Calculated properties

Within evGW0@PBEsol, ordered LiCl$_{0.5}$I$_{0.5}$ in I-42d is found to have a computed bandgap energy of 6.82 eV.